Computed values

Q: What does GGA-PBE give for the (010) facet of strontium phosphide Sr3P4 (space group Fdd2) (8.6 Å film)?
A: The calculated bandgap is 1.04 eV.

Task: estimate the r2SCAN meta-GGA result for the zirconium titanium carbide ZrTi2C3 (space group P-3m1).
Answer: electronic DOS in a window of about ±0.2 eV centered on the Fermi energy 0.133 states/eV per atom

Task: estimate the HSE06@PBE result for the (11-20) facet of indium aluminum arsenide InAl2As3 (space group P3m1) (8.2 Å film).
Answer: E_vac − E_VBM 5.61 eV

Task: estimate the PET-MAD-S 1.6 (machine-learned potential) result for AlGaNP (space group R3m) (remark: without LO-TO splitting).
Answer: maximum zone-center phonon frequency (no LO-TO splitting) 653 1/cm